Simulation summary

According to HSEsol, a (1 0 0)-oriented tetragonal ScGeTaO6 surface (P42nm, tetragonal) (7.0 Å thick film) has a calculated smallest direct gap of 4.419 eV.